Relaxed structures from a DFT study of an O vacancy holding one H in amorphous In-Y oxide (In:Y = 5:1)

They can include metastable forms and reference structures, such as a clean host or a free molecule. Learned potentials proposed many of the starting structures, and made any amorphous part.

A periodic cell (In50O90Y10), relaxed in r2SCAN:
150
Lattice="12.6047 0 0 0 12.6047 0 0 0 12.6047" pbc="T T T"
In 1.796 7.961 0.113
O 3.958 8.291 0.09
In 10.681 8.723 0.126
O 4.551 11.78 0.164
O 8.894 1.866 0.31
In 10.569 3.26 0.334
In 2.13 4.255 0.332
In 8.076 5.965 0.55
O 7.343 4.045 0.908
O 4.242 4.758 0.872
O 7.319 11.976 0.914
O 1.03 0.439 0.993
O 1.656 6.125 1.145
In 4.985 6.826 1.145
O 8.984 7.881 1.063
In 7.602 9.74 1.083
In 3.598 10.183 1.24
O 10.043 5.113 1.284
In 12.134 5.916 1.313
O 11.812 10.079 1.263
O 4.212 1.54 1.362
In 5.585 3.146 1.581
O 5.636 9.816 2.069
O 9.909 12.454 2.054
O 6.802 6.757 2.169
O 1.924 8.981 2.176
In 11.952 0.623 2.258
O 10.884 2.47 2.292
O 1.989 3.376 2.325
Y 5.518 12.427 2.268
In 8.675 1.51 2.516
In 2.549 1.131 2.559
O 11.604 7.538 2.663
O 3.445 11.637 2.785
O 6.596 1.656 2.864
O 4.254 6.721 3.098
In 12.571 9.569 3.13
O 8.25 9.744 3.103
In 3.265 4.77 3.235
In 9.495 7.956 3.159
O 12.003 4.921 3.291
In 9.92 4.52 3.428
O 5.313 4.135 3.514
O 11.951 11.588 3.664
O 0.825 1.235 3.759
In 2.743 8.046 3.814
In 9.797 11.17 3.772
O 8.562 3.042 3.907
In 6.245 9.51 4.05
In 6.152 6.163 4.142
O 8.854 6.259 4.063
O 1.895 6.178 4.176
O 10.615 9.337 4.347
O 3.835 1.065 4.374
Y 0.428 3.318 4.422
In 12.423 6.635 4.527
O 6.054 11.572 4.464
O 9.055 0.296 4.608
In 6.506 2.97 4.837
O 0.805 8.579 4.817
O 4.082 9.261 4.833
O 2.566 3.708 5.048
Y 3.795 11.561 5.077
O 6.58 7.954 5.375
In 0.207 12.53 5.416
O 10.152 4.237 5.639
O 1.774 11.155 5.562
O 11.68 1.811 5.699
In 9.557 2.171 5.749
O 6.954 4.968 5.691
O 4.456 6.179 5.862
In 7.456 12.254 5.878
O 11.033 7.025 6.029
In 3.367 2.085 6.096
O 0.413 5.019 6.073
O 8.459 10.37 6.118
In 2.435 5.55 6.185
In 8.872 5.82 6.194
O 7.483 1.781 6.256
Y 10.448 9.234 6.571
O 5.122 3.001 6.71
In 4.426 8.119 6.673
In 1.135 9.538 6.746
O 11.816 11.105 6.665
O 1.477 1.432 6.87
O 2.379 7.776 7.187
In 7.372 8.953 7.23
O 5.496 9.839 7.184
O 4.014 12.581 7.225
O 8.941 7.624 7.371
In 11.783 5.782 7.533
Y 5.564 5.096 7.567
In 12.13 2.096 7.797
O 9.885 1.6 7.887
O 3.16 4.9 8.02
O 12.131 8.861 8.046
O 6.946 12.333 7.95
O 11.193 3.905 8.232
O 8.167 5.088 8.197
O 1.66 10.81 8.441
In 2.19 0.274 8.512
In 5.114 11.356 8.549
Y 5.768 1.877 8.621
O 4.823 7.126 8.704
O 9.788 10.867 8.83
In 11.935 11.078 8.822
In 8.769 0.188 8.916
In 9.296 3.47 8.998
O 12.532 0.478 9.089
O 3.55 1.814 9.198
O 0.655 6.01 9.175
In 2.695 6.699 9.169
O 5.491 3.96 9.419
O 10.784 6.174 9.422
O 7.395 8.489 9.383
O 0.682 2.992 9.53
In 2.663 3.603 9.592
In 8.758 6.692 9.578
O 7.817 2.154 9.717
Y 12.179 7.911 10.031
O 4.323 10.068 9.977
O 5.369 0.179 10.158
In 12.013 4.559 10.271
In 8.723 9.893 10.445
In 2.262 10.265 10.38
O 1.909 8.134 10.497
Y 5.434 8.271 10.602
O 9.957 8.239 10.721
O 12.421 10.186 10.697
O 2.062 12.502 10.735
O 10.547 3.094 10.825
O 8.234 12.038 10.774
O 3.066 5.247 10.88
Y 0.434 1.428 11.136
O 8.414 5.159 11.147
In 5.076 4.699 11.33
In 7.673 3.071 11.637
In 6.297 11.668 11.646
Y 3.861 1.048 11.694
O 2.307 2.623 11.694
O 6.812 9.629 11.715
O 5.585 2.682 11.901
O 6.037 6.485 11.883
O 11.416 0.262 12.119
O 12.277 7.424 12.314
O 12.484 4.251 12.418
O 1.976 10.147 12.45
O 9.367 10.317 12.488
In 0.219 11.281 12.526
In 9.395 12.406 12.575

A periodic cell (HIn50O89Y10, charge +1), relaxed in r2SCAN:
150
Lattice="12.6047 0 0 0 12.6047 0 0 0 12.6047" pbc="T T T"
In 1.794 7.965 0.125
O 3.946 8.289 0.131
In 10.668 8.712 0.135
O 4.563 11.779 0.166
O 8.925 1.874 0.324
In 10.592 3.26 0.346
In 2.122 4.261 0.322
In 8.052 5.989 0.557
O 7.39 4.051 0.91
O 4.237 4.715 0.91
O 7.334 11.988 0.911
O 1.04 0.427 0.985
O 8.957 7.883 1.074
In 7.599 9.753 1.087
O 1.657 6.126 1.176
In 4.936 6.796 1.168
In 3.602 10.187 1.249
O 10.06 5.121 1.286
In 12.131 5.927 1.299
O 11.807 10.07 1.263
O 4.227 1.544 1.368
In 5.65 3.112 1.556
O 5.641 9.838 2.083
O 9.93 12.462 2.058
In 11.963 0.618 2.249
O 6.743 6.776 2.205
O 1.92 8.972 2.204
O 10.946 2.501 2.321
O 1.952 3.363 2.323
Y 5.531 12.416 2.265
In 2.552 1.097 2.541
In 8.684 1.499 2.521
O 11.58 7.557 2.651
O 3.448 11.642 2.788
O 6.615 1.637 2.87
O 4.136 6.611 3.123
In 12.575 9.572 3.13
O 8.255 9.762 3.109
In 3.354 4.629 3.181
In 9.473 7.975 3.168
O 12.056 4.973 3.29
In 9.931 4.52 3.404
O 5.379 4.109 3.505
O 11.962 11.579 3.661
O 0.833 1.224 3.752
In 2.716 8.007 3.832
In 9.811 11.169 3.779
O 8.582 3.035 3.903
O 8.87 6.257 4.054
In 6.249 9.52 4.06
In 6.149 6.158 4.163
H 1.93 6.286 4.226
O 3.796 1.082 4.384
Y 0.389 3.296 4.378
O 10.624 9.331 4.374
In 12.303 6.68 4.534
O 6.045 11.58 4.474
O 9.063 0.293 4.613
In 6.545 2.966 4.848
O 0.805 8.5 4.811
O 4.067 9.238 4.811
O 2.539 3.803 5.007
Y 3.793 11.566 5.083
O 6.565 7.956 5.382
In 0.22 12.516 5.409
O 1.765 11.108 5.527
O 10.206 4.235 5.595
O 11.703 1.801 5.696
In 9.585 2.167 5.737
O 6.975 4.973 5.699
O 4.458 6.182 5.845
In 7.458 12.257 5.881
O 0.454 5.188 5.972
In 3.358 2.135 6.083
O 10.963 7.024 6.066
O 8.446 10.368 6.12
In 2.466 5.598 6.205
In 8.904 5.822 6.191
O 7.512 1.789 6.275
Y 10.42 9.257 6.606
O 5.125 3.012 6.691
In 4.438 8.13 6.668
O 11.831 11.099 6.669
In 1.133 9.528 6.753
O 1.499 1.459 6.867
O 2.388 7.755 7.164
In 7.359 8.961 7.247
O 5.488 9.857 7.165
O 4.017 12.575 7.225
O 8.914 7.628 7.398
In 11.82 5.807 7.539
Y 5.589 5.099 7.574
In 12.147 2.081 7.803
O 9.916 1.593 7.882
O 3.162 4.891 8.018
O 12.14 8.839 8.037
O 6.953 12.334 7.951
O 11.232 3.913 8.192
O 8.195 5.08 8.18
O 1.676 10.802 8.435
In 2.216 0.272 8.504
Y 5.782 1.875 8.613
In 5.119 11.356 8.553
O 4.832 7.126 8.696
O 9.802 10.86 8.817
In 11.951 11.081 8.824
In 8.778 0.187 8.912
In 9.316 3.46 8.949
O 12.568 0.471 9.088
O 3.564 1.822 9.195
O 0.676 6.005 9.17
In 2.715 6.695 9.187
O 5.51 3.961 9.412
O 10.8 6.176 9.418
O 7.388 8.507 9.398
O 0.676 2.987 9.555
In 2.66 3.599 9.599
In 8.769 6.699 9.569
O 7.835 2.157 9.701
Y 12.19 7.914 10.036
O 4.334 10.062 9.98
O 5.384 0.183 10.155
In 12.004 4.557 10.267
In 8.732 9.896 10.446
In 2.275 10.267 10.386
O 1.923 8.13 10.505
Y 5.444 8.273 10.616
O 9.971 8.243 10.722
O 12.44 10.187 10.69
O 2.099 12.496 10.73
O 10.478 3.161 10.825
O 8.252 12.037 10.771
O 3.083 5.237 10.891
Y 0.479 1.403 11.147
O 8.37 5.223 11.15
In 5.099 4.685 11.326
In 7.736 3.1 11.615
In 6.311 11.672 11.643
Y 3.889 1.051 11.694
O 2.329 2.619 11.702
O 6.813 9.633 11.726
O 5.638 2.687 11.903
O 6 6.481 11.919
O 11.428 0.267 12.118
O 12.282 7.429 12.318
O 12.492 4.249 12.408
O 1.977 10.144 12.462
O 9.371 10.317 12.494
In 0.213 11.266 12.527
In 9.406 12.408 12.574

A periodic cell (HIn50O89Y10, charge +1), relaxed in HSE06:
150
Lattice="12.6047 0 0 0 12.6047 0 0 0 12.6047" pbc="T T T"
In 1.786 7.971 0.132
In 10.648 8.704 0.127
O 3.924 8.296 0.186
O 4.577 11.789 0.166
O 8.939 1.878 0.305
In 2.107 4.242 0.326
In 10.591 3.277 0.353
In 8.05 5.987 0.594
O 7.395 4.046 0.894
O 4.215 4.694 0.937
O 7.339 11.99 0.9
O 1.027 0.388 0.994
O 1.639 6.115 1.142
O 8.954 7.887 1.091
In 7.604 9.774 1.083
In 4.908 6.769 1.163
In 3.604 10.196 1.24
O 10.064 5.122 1.309
In 12.128 5.934 1.308
O 11.795 10.042 1.262
O 4.23 1.543 1.373
In 5.66 3.109 1.536
O 9.933 12.474 2.043
O 5.654 9.866 2.084
In 11.966 0.619 2.246
O 6.713 6.739 2.194
O 1.911 8.978 2.217
O 10.968 2.489 2.289
O 1.953 3.362 2.336
Y 5.54 12.418 2.25
In 2.551 1.079 2.534
In 8.69 1.51 2.481
O 11.585 7.542 2.678
O 6.632 1.635 2.837
O 3.463 11.645 2.78
O 4.116 6.599 3.13
In 12.566 9.556 3.126
O 8.259 9.768 3.101
In 3.379 4.607 3.169
In 9.479 7.983 3.174
O 12.06 4.966 3.309
In 9.947 4.529 3.425
O 5.396 4.096 3.503
O 11.961 11.569 3.641
O 0.83 1.217 3.744
In 9.816 11.17 3.748
In 2.712 8.021 3.837
O 8.617 3.023 3.872
O 8.907 6.266 4.061
In 6.242 9.542 4.052
In 6.118 6.173 4.166
H 1.917 6.314 4.245
O 3.754 1.08 4.394
Y 0.433 3.295 4.36
O 10.612 9.34 4.37
O 6.037 11.585 4.494
O 9.086 0.268 4.618
In 12.315 6.679 4.551
In 6.589 2.988 4.833
O 0.797 8.516 4.816
O 4.052 9.245 4.831
O 2.56 3.828 5
Y 3.779 11.579 5.075
O 6.558 7.973 5.339
In 0.199 12.5 5.39
O 1.761 11.133 5.55
O 10.167 4.221 5.612
O 11.728 1.794 5.705
In 9.607 2.144 5.718
O 6.963 4.993 5.69
O 4.449 6.203 5.864
In 7.474 12.257 5.875
O 0.462 5.181 5.976
In 3.367 2.159 6.075
O 10.992 7.016 6.087
O 7.541 1.789 6.218
In 2.462 5.61 6.21
In 8.898 5.821 6.191
O 8.45 10.371 6.155
Y 10.426 9.25 6.599
O 5.136 2.996 6.702
In 4.413 8.14 6.688
O 11.836 11.092 6.666
In 1.126 9.54 6.759
O 1.536 1.514 6.908
O 2.377 7.76 7.173
In 7.365 8.944 7.228
O 5.503 9.813 7.218
O 4.009 12.541 7.241
O 8.91 7.625 7.359
In 11.83 5.789 7.547
Y 5.559 5.088 7.563
In 12.162 2.074 7.805
O 9.913 1.584 7.878
O 6.948 12.36 7.936
O 3.139 4.878 8.018
O 12.132 8.858 8.045
O 11.249 3.899 8.2
O 8.229 5.086 8.185
O 1.679 10.795 8.442
In 2.232 0.261 8.492
Y 5.768 1.889 8.65
In 5.131 11.355 8.555
O 4.803 7.114 8.708
O 9.813 10.89 8.843
In 11.955 11.079 8.822
In 8.764 0.19 8.91
In 9.316 3.444 8.902
O 12.59 0.462 9.069
O 3.566 1.827 9.231
O 0.668 6 9.179
In 2.705 6.678 9.201
O 5.529 3.975 9.393
O 10.806 6.183 9.417
O 7.419 8.488 9.396
O 0.643 2.978 9.608
In 2.618 3.582 9.589
In 8.781 6.694 9.583
O 7.835 2.174 9.695
Y 12.197 7.918 10.037
O 4.341 10.059 9.979
O 5.397 0.177 10.16
In 11.974 4.555 10.277
In 8.743 9.9 10.441
In 2.283 10.257 10.385
O 1.925 8.119 10.515
Y 5.47 8.276 10.593
O 9.987 8.26 10.716
O 12.46 10.187 10.681
O 2.134 12.487 10.713
O 10.371 3.262 10.84
O 8.254 12.039 10.769
O 3.066 5.187 10.881
Y 0.519 1.347 11.143
O 8.309 5.304 11.184
In 5.085 4.682 11.296
In 7.767 3.139 11.597
In 6.32 11.671 11.644
Y 3.903 1.056 11.689
O 2.314 2.587 11.736
O 6.821 9.64 11.721
O 5.65 2.712 11.887
O 5.903 6.485 11.898
O 11.441 0.24 12.085
O 12.271 7.442 12.329
O 12.465 4.261 12.406
O 1.975 10.144 12.461
O 9.369 10.321 12.488
In 0.196 11.233 12.534
In 9.418 12.413 12.557

A periodic cell (In50O90Y10), relaxed in HSE06:
150
Lattice="12.6047 0 0 0 12.6047 0 0 0 12.6047" pbc="T T T"
In 1.79 7.969 0.122
O 3.936 8.304 0.141
In 10.662 8.713 0.123
O 4.567 11.79 0.165
O 8.905 1.872 0.29
In 10.57 3.276 0.337
In 2.12 4.239 0.338
In 8.08 5.962 0.597
O 7.346 4.037 0.899
O 4.225 4.742 0.882
O 7.324 11.98 0.904
O 1.016 0.404 1.001
O 1.638 6.117 1.114
In 4.958 6.803 1.134
O 8.981 7.887 1.085
In 7.609 9.764 1.08
In 3.6 10.194 1.232
O 10.048 5.114 1.307
In 12.133 5.921 1.319
O 11.8 10.051 1.267
O 4.217 1.541 1.369
In 5.588 3.149 1.568
O 9.912 12.47 2.041
O 5.651 9.846 2.071
O 6.774 6.725 2.157
O 1.921 8.988 2.189
In 11.957 0.628 2.257
O 10.902 2.458 2.256
O 1.996 3.381 2.338
Y 5.527 12.43 2.255
In 8.68 1.527 2.474
In 2.551 1.122 2.556
O 11.608 7.522 2.686
O 6.612 1.657 2.84
O 3.46 11.642 2.775
O 4.243 6.713 3.096
In 12.568 9.556 3.13
O 8.257 9.753 3.095
In 3.273 4.767 3.242
In 9.503 7.967 3.168
O 12.01 4.911 3.308
In 9.936 4.531 3.448
O 5.32 4.127 3.514
O 11.954 11.584 3.646
In 9.806 11.174 3.74
O 0.823 1.235 3.752
In 2.743 8.052 3.817
O 8.597 3.033 3.876
In 6.239 9.531 4.042
In 6.125 6.178 4.142
O 8.889 6.268 4.068
O 1.903 6.189 4.184
O 10.61 9.348 4.343
O 3.793 1.059 4.386
Y 0.462 3.318 4.419
In 12.434 6.632 4.537
O 6.045 11.576 4.485
O 9.078 0.27 4.615
In 6.544 2.989 4.818
O 0.806 8.588 4.818
O 4.068 9.263 4.851
O 2.582 3.724 5.052
Y 3.778 11.568 5.064
O 6.577 7.969 5.33
In 0.194 12.517 5.401
O 1.768 11.171 5.576
O 11.7 1.802 5.712
In 9.577 2.148 5.727
O 10.116 4.224 5.654
O 6.939 4.985 5.682
O 4.444 6.201 5.88
In 7.472 12.252 5.872
O 11.074 7.025 6.048
In 3.376 2.099 6.094
O 0.42 5.013 6.071
O 7.51 1.782 6.197
In 2.429 5.559 6.188
In 8.858 5.813 6.193
O 8.462 10.37 6.154
Y 10.454 9.225 6.562
O 5.131 2.981 6.723
In 4.397 8.129 6.695
O 11.825 11.097 6.663
In 1.125 9.546 6.751
O 1.506 1.466 6.9
O 2.364 7.78 7.198
In 7.378 8.931 7.209
O 5.511 9.792 7.239
O 4.003 12.545 7.237
O 8.937 7.618 7.321
In 11.793 5.766 7.537
Y 5.527 5.082 7.557
In 12.145 2.082 7.804
O 9.879 1.588 7.882
O 6.941 12.359 7.934
O 3.134 4.889 8.019
O 12.12 8.879 8.055
O 11.215 3.888 8.233
O 8.199 5.091 8.204
O 1.664 10.799 8.447
In 2.208 0.256 8.498
In 5.126 11.355 8.548
Y 5.753 1.893 8.66
O 4.793 7.115 8.715
In 11.938 11.074 8.821
In 8.752 0.188 8.916
In 9.297 3.449 8.94
O 9.798 10.898 8.86
O 12.554 0.466 9.076
O 3.547 1.819 9.219
O 0.644 6.004 9.183
In 2.683 6.684 9.183
O 5.5 3.975 9.406
O 10.788 6.179 9.416
O 7.429 8.464 9.38
O 0.651 2.979 9.586
In 2.623 3.587 9.582
In 8.769 6.681 9.6
O 7.814 2.175 9.711
Y 12.184 7.914 10.033
O 4.329 10.069 9.975
O 5.382 0.173 10.161
In 11.985 4.555 10.278
In 8.735 9.895 10.442
In 2.27 10.255 10.381
O 1.909 8.123 10.508
Y 5.459 8.277 10.576
O 9.975 8.253 10.721
O 12.44 10.188 10.69
O 2.104 12.494 10.716
O 10.426 3.211 10.835
O 8.236 12.041 10.774
O 3.043 5.199 10.868
Y 0.488 1.368 11.138
O 8.344 5.253 11.193
In 5.054 4.695 11.308
In 7.699 3.112 11.62
In 6.307 11.668 11.646
Y 3.881 1.054 11.692
O 2.302 2.593 11.729
O 6.823 9.638 11.708
O 5.6 2.703 11.883
O 5.932 6.495 11.857
O 11.429 0.24 12.085
O 12.268 7.438 12.326
O 12.46 4.258 12.415
O 1.972 10.151 12.45
O 9.368 10.322 12.484
In 0.199 11.248 12.536
In 9.408 12.413 12.559

A periodic cell (HIn50O89Y10, charge -1), relaxed in r2SCAN:
150
Lattice="12.6047 0 0 0 12.6047 0 0 0 12.6047" pbc="T T T"
In 1.771 7.966 0.137
O 3.925 8.287 0.128
In 10.678 8.72 0.14
O 4.533 11.769 0.146
In 2.116 4.264 0.252
O 8.907 1.856 0.368
In 10.586 3.227 0.412
In 8.032 6.015 0.556
O 7.418 4.069 0.885
O 4.237 4.699 0.896
O 7.31 11.969 0.9
O 0.998 0.416 0.99
O 8.959 7.882 1.075
In 7.599 9.754 1.081
O 1.643 6.094 1.157
In 4.897 6.788 1.162
O 11.819 10.097 1.246
O 4.232 1.54 1.32
O 10.057 5.108 1.325
In 12.121 5.9 1.318
In 3.576 10.161 1.265
In 5.679 3.103 1.507
O 5.628 9.841 2.043
O 9.919 12.419 2.062
O 1.947 3.305 2.215
O 6.701 6.795 2.215
O 1.926 8.924 2.236
Y 5.509 12.412 2.241
In 11.951 0.578 2.287
O 10.946 2.462 2.376
In 2.544 1.106 2.493
In 8.674 1.457 2.545
O 11.602 7.55 2.635
O 6.602 1.623 2.829
O 3.425 11.642 2.77
In 3.34 4.585 3.076
O 4.077 6.569 3.112
In 12.582 9.596 3.109
O 8.227 9.718 3.109
In 9.487 7.932 3.164
O 12.041 4.941 3.346
O 5.38 4.094 3.459
In 9.928 4.508 3.459
O 11.919 11.567 3.697
O 0.86 1.168 3.75
In 9.765 11.131 3.818
O 8.551 3.02 3.893
In 2.613 7.885 3.929
In 6.196 9.474 4.014
O 8.845 6.237 4.064
In 6.075 6.141 4.167
O 3.854 1.077 4.319
O 10.616 9.297 4.327
Y 0.338 3.21 4.398
O 6.05 11.544 4.444
In 12.536 6.719 4.468
O 8.996 0.278 4.58
In 6.516 2.962 4.824
O 4.045 9.224 4.751
O 2.554 3.797 4.867
O 0.739 8.72 4.89
Y 3.801 11.562 5.055
O 6.537 7.941 5.379
In 0.198 12.505 5.438
O 10.127 4.159 5.642
O 1.814 11.224 5.628
O 11.631 1.702 5.652
In 9.533 2.104 5.744
O 6.931 4.972 5.689
O 4.33 6.201 5.846
In 7.428 12.213 5.885
In 3.339 2.144 5.986
O 11.097 6.861 5.972
In 2.257 5.479 6.147
O 8.539 10.38 6.088
In 8.909 5.792 6.194
O 7.427 1.75 6.252
O 0.45 4.152 6.423
Y 10.549 9.153 6.543
In 4.461 8.154 6.641
O 5.071 3.025 6.651
O 11.821 11.086 6.677
O 1.534 1.429 6.782
In 1.179 9.621 6.825
H 0.971 6.639 6.889
O 5.561 9.873 7.127
O 4.071 -0.001 7.225
In 7.429 8.972 7.192
O 8.99 7.637 7.302
Y 5.508 5.123 7.545
In 12.002 5.702 7.505
O 2.592 8.221 7.503
In 12.288 2.338 7.647
O 9.844 1.608 7.848
O 3.129 4.962 7.991
O 6.958 12.302 7.954
O 12.157 8.878 8.061
O 8.14 5.125 8.167
O 11.116 3.945 8.304
In 2.212 0.321 8.47
O 1.638 10.906 8.501
In 5.119 11.332 8.535
Y 5.722 1.862 8.556
O 4.894 7.087 8.723
In 11.94 11.173 8.822
In 8.759 0.209 8.922
In 9.214 3.44 8.866
O 9.809 10.924 8.871
O 12.572 0.596 8.979
In 2.7 6.771 9.15
O 3.51 1.873 9.183
O 10.82 6.258 9.331
O 7.436 8.52 9.345
O 5.481 3.941 9.359
O 0.694 5.969 9.373
In 8.795 6.719 9.54
O 0.622 3.065 9.57
In 2.602 3.677 9.563
O 7.771 2.154 9.683
Y 12.197 7.924 10.026
O 4.358 10.064 9.995
O 5.348 0.183 10.132
In 11.87 4.589 10.303
In 8.746 9.912 10.444
In 2.286 10.277 10.394
O 1.918 8.16 10.54
Y 5.471 8.252 10.582
O 9.977 8.258 10.738
O 12.419 10.229 10.682
O 8.215 12.053 10.785
O 2.074 12.515 10.751
O 10.257 3.26 10.903
O 3.12 5.25 10.895
Y 0.464 1.423 11.073
O 8.316 5.323 11.137
In 5.13 4.686 11.274
In 7.821 3.135 11.592
In 6.275 11.653 11.624
Y 3.878 1.066 11.662
O 2.313 2.618 11.658
O 6.832 9.62 11.704
O 5.684 2.707 11.881
O 5.973 6.491 11.928
O 11.399 0.301 12.053
O 12.267 7.416 12.332
O 12.444 4.21 12.412
O 1.959 10.152 12.475
O 9.372 10.323 12.5
In 0.205 11.303 12.493
In 9.392 12.412 12.574

A periodic cell (HIn50O89Y10, charge -1), relaxed in HSE06:
150
Lattice="12.6047 0 0 0 12.6047 0 0 0 12.6047" pbc="T T T"
In 1.764 7.969 0.144
In 10.662 8.716 0.136
O 4.544 11.774 0.147
O 3.902 8.287 0.186
O 8.919 1.862 0.343
In 2.104 4.246 0.259
In 10.581 3.25 0.406
In 8.036 6.005 0.595
O 7.408 4.062 0.875
O 4.22 4.688 0.92
O 7.311 11.967 0.891
O 0.988 0.376 1.006
O 1.627 6.086 1.131
O 8.958 7.883 1.088
In 7.602 9.773 1.075
In 4.88 6.766 1.158
O 11.813 10.074 1.244
O 4.23 1.534 1.325
O 10.059 5.109 1.345
In 12.119 5.907 1.324
In 3.574 10.168 1.259
In 5.673 3.101 1.497
O 5.638 9.858 2.045
O 9.919 12.431 2.043
O 1.957 3.303 2.229
O 6.679 6.752 2.205
O 1.913 8.934 2.246
Y 5.513 12.414 2.226
In 11.952 0.583 2.283
O 10.952 2.448 2.335
In 2.537 1.097 2.489
In 8.682 1.47 2.513
O 11.605 7.535 2.657
O 6.618 1.622 2.794
O 3.438 11.643 2.761
In 3.352 4.576 3.076
O 4.064 6.561 3.12
In 12.573 9.587 3.108
O 8.228 9.724 3.099
In 9.49 7.938 3.167
O 12.045 4.927 3.36
O 5.386 4.082 3.466
In 9.945 4.518 3.479
O 0.851 1.169 3.745
O 11.915 11.566 3.68
In 9.768 11.137 3.782
O 8.579 3.017 3.864
In 2.606 7.898 3.928
In 6.187 9.498 4.009
O 8.879 6.245 4.071
In 6.043 6.154 4.17
O 3.816 1.074 4.324
O 10.602 9.31 4.314
Y 0.37 3.211 4.397
In 12.556 6.716 4.471
O 6.036 11.548 4.467
O 9.015 0.263 4.573
In 6.557 2.988 4.811
O 4.029 9.232 4.767
O 2.568 3.817 4.874
O 0.73 8.739 4.892
Y 3.779 11.574 5.042
O 6.521 7.957 5.34
In 0.179 12.495 5.424
O 1.803 11.246 5.643
O 11.651 1.703 5.668
In 9.549 2.088 5.736
O 10.086 4.15 5.655
O 6.913 4.993 5.687
O 4.318 6.22 5.866
In 7.442 12.216 5.875
In 3.355 2.163 5.977
O 11.139 6.853 5.98
O 8.538 10.384 6.117
O 7.449 1.748 6.19
In 2.25 5.489 6.151
In 8.895 5.786 6.197
O 0.448 4.159 6.41
Y 10.563 9.141 6.524
O 5.082 3.007 6.671
In 4.441 8.167 6.651
O 11.823 11.081 6.676
O 1.573 1.465 6.803
In 1.174 9.629 6.828
H 0.992 6.64 6.918
O 8.995 7.636 7.245
In 7.442 8.953 7.174
O 5.582 9.822 7.192
O 4.055 12.56 7.238
Y 5.467 5.114 7.54
In 12.005 5.694 7.511
O 2.583 8.234 7.513
In 12.327 2.349 7.642
O 9.81 1.604 7.843
O 6.948 12.331 7.938
O 3.112 4.951 7.995
O 12.146 8.887 8.062
O 8.184 5.128 8.182
O 11.14 3.931 8.311
In 2.226 0.307 8.456
O 1.634 10.903 8.507
In 5.13 11.332 8.537
Y 5.712 1.877 8.598
O 4.867 7.071 8.735
In 11.944 11.175 8.818
In 8.739 0.211 8.923
In 9.232 3.43 8.853
O 9.82 10.96 8.905
O 12.59 0.595 8.956
In 2.687 6.767 9.149
O 3.513 1.867 9.21
O 10.826 6.255 9.341
O 7.476 8.489 9.342
O 5.487 3.956 9.352
O 0.686 5.974 9.372
O 0.623 3.061 9.593
In 2.592 3.661 9.562
In 8.811 6.704 9.569
O 7.773 2.178 9.691
Y 12.201 7.931 10.026
O 4.364 10.059 9.992
O 5.359 0.178 10.14
In 11.875 4.588 10.306
In 8.758 9.915 10.442
In 2.291 10.267 10.389
O 1.92 8.151 10.547
Y 5.501 8.253 10.55
O 9.993 8.272 10.737
O 12.436 10.232 10.67
O 2.096 12.507 10.736
O 8.213 12.054 10.785
O 10.225 3.318 10.908
O 3.098 5.201 10.897
Y 0.485 1.383 11.052
O 8.285 5.369 11.177
In 5.111 4.689 11.258
In 7.82 3.157 11.588
In 6.28 11.651 11.627
Y 3.875 1.06 11.662
O 2.291 2.585 11.691
O 6.84 9.626 11.695
O 5.674 2.73 11.872
O 5.898 6.497 11.903
O 11.413 0.274 12.022
O 12.26 7.432 12.343
O 12.424 4.232 12.414
O 1.96 10.151 12.47
O 9.37 10.327 12.496
In 0.196 11.277 12.497
In 9.405 12.417 12.555
